Computed values

## SnGeSi2O8 [Cmmm]
PBE results
calculated smallest valence-to-conduction band gap at the same k-point: 2.198 eV

## OsLiO3 [R-3c], ε_biax = -0.75% in the (0001) plane
PBEsol results
volume per atom: 9.7 A^3/atom

## Sb2IrCoO6 [P4mm]
HSE06 results
maximum site-projected spin moment: 0.543 Bohr magnetons

## ZrSr2GeO6 [Fm-3m], under 5 GPa pressure
PBEsol results
remark: doubtful
a: 7.844 Å
⟨dNN⟩ (Zr site, 6-fold coordination): 2.044 Å